First-principles data

SevenNet-0 (machine-learned potential) run on LiNiO2 (space group P4/mmm), +0.75% biaxial strain in the (110) plane finished: volume = 9 Å3/atom